DFT results

Ca₂MgNBi (P4/mmm, #123)
functional: WC
formation enthalpy: -0.9 eV/atom

CdZn₃At₈ (P-3m1, #164)
functional: HISS+SOC
computed E_gap: 1.5 eV

SnS₂ (R-3m, #166)
functional: HISS
computed E_gap: 2.2 eV
experimental value: SnS2 (phase not stated): band gap 2.18 eV (bulk)

BaHN (Pnma, #62)
functional: r2SCAN
min. optical phonon freq. at Γ (imag. as negative): 41.34 1/cm
average high-frequency dielectric constant: 4.409
polarization-averaged long-wavelength refractive index: 2.100